Simulation summary

SnHfO₄, (010) film, about 10 Å thick ({110} on the underlying tetragonal axes), with S for the outermost O by PBEsol -> E_vac − EF 5.37 eV
(010)-oriented GaIn₂P₂As surface in Imm2, 12.2 Å film by LDA -> surface energy γ 0.81 J m⁻²
Mo₂NbZr₃N₆ in Cm by PBEsol -> ΔHf -1.21 eV/atom
NaAgLi2S2 in P-4m2 by PET-OMAD-S (machine-learned potential) -> atomic volume 18.1 Å³/atom
B20 CrSi by PBE -> ΔHf -0.29 eV/atom; vs experimental value: formation enthalpy -53.3 kJ/mol (298 K, Knudsen effusion mass spectrometry)
(100)-oriented Zr₆CN₅ surface in C2/m, 14.7 Å film by optB86b-vdW (remark: doubtful: the k-mesh, or the interpolation on it, may be too coarse) -> DOS within ~0.2 eV of EF 0.407 states/eV per atom
cubic GaMo₄Se₈, Mo(Se)⁰ (4-fold site), 26-atom cell, from the pure elements by PET-OMat-S (machine-learned potential) -> E_form 3.96 eV
AgAl6 in R-3 by PET-MAD-S 1.6 (machine-learned potential) -> compression modulus 92 GPa
Al₂GaInN₄ in I-4 by r²SCAN -> unit-cell parameter a 4.567 Å, c 9.040 Å
SnGeSeTe in Pmc21, sheet, 4 layers by rev-vdW-DF2 (remark: doubtful) -> CBM depth below vacuum 3.77 eV
Zn₃CdS₂Te₂ in Cmm2, under -2% of biaxial strain in the (010) plane ({100} on the underlying tetragonal axes) by PBEsol -> unit-cell parameter a 8.053 Å, b-axis lattice constant 8.448 Å, c 5.683 Å
(10-10)-oriented NiAs-type TiS surface, 8.3 Å film by LDA -> surface energy γ 1.52 J m⁻²
ordered Si₀.₅Ge₀.₁₂₅Sn₀.₃₇₅ in Cm, Bi(Ge), 1 in 4 by PBE -> unit-cell parameter a 8.458 Å, b-axis lattice constant 8.511 Å, c 5.980 Å, average distance from the impurity site to the 4 nearest atoms 2.807 Å, change in average atomic volume 2.428 %
(0001)-oriented ReW₄ surface in R-3m, 9.1 Å film by EAM (force field) -> surface energy γ 3.06 J m⁻²
TiWMoHfO₈ in Pm by PBEsol -> net magnetization 0.14 Bohr magnetons per atom
(010)-oriented h-Al₂Ti surface, 18.2 Å film by MEAM (force field) -> surface energy γ 1.93 J m⁻²